Computed values

r2SCAN gives the (112̄0) facet of rhombohedral Ga₄P₂AsSb [R3m] (slab thickness = 6.0 Å) an electron affinity χ of 4.85 eV.

RPBE gives the (010) facet of monoclinic Al₅GaP₂As₄ [Cm] (slab thickness = 12.0 Å) an electron affinity χ of 4.01 eV.

PBEsol predicts that the (110) facet of orthorhombic tridymite (silicon(IV) oxide) [C222₁] (slab thickness = 4.4 Å) has an electron affinity χ of 2.89 eV. In the lab, SiO2 (amorphous) shows an electron affinity of 0.9 eV (300 K, approximate).

PBE gives the (100) facet of tetragonal strontium iron arsenide [I4/mmm] (slab thickness = 4.0 Å) (remark: doubtful) an electron affinity χ of 4.27 eV.

PBE+D3 predicts that the (112̄0) facet of wurtzite aluminium antimonide (slab thickness = 4.4 Å) has an electron affinity χ of 3.76 eV. In the lab, AlSb (F-43m) shows an electron affinity of 3.64 eV.

LAK gives the (010) surface of AgCuS [Cmcm] (13.7 Å film) an electron affinity χ of 4.16 eV.

PBEsol predicts that a (110)-oriented slab of aluminium nitride (~11 Å thick, outermost Al replaced by Ga) has an electron affinity χ of 3.60 eV.

LDA gives a freestanding sheet of rhombohedral tungsten(IV) sulfide (2 monolayers) (remark: doubtful) an electron affinity χ of 4.08 eV.

LDA predicts that the (110) facet of orthorhombic AgLiF₂ [Pmn2₁] (slab thickness = 8.5 Å) has an electron affinity χ of 5.17 eV.

PBE predicts that the (100) surface of Ge2Si [I-4m2] (4.0 Å film, hydrogen-capped) has an electron affinity χ of 3.00 eV.

PBE predicts that the (100) facet of scrutinyite-type tin(IV) oxide (slab thickness = 7.2 Å) has an electron affinity χ of 6.69 eV. In the lab, SnO2 (P42/mnm) shows an electron affinity of 4.9 eV.

LDA gives a freestanding sheet of rhombohedral Hf₃S₅Se [R3] (2 monolayers) an electron affinity χ of 5.48 eV.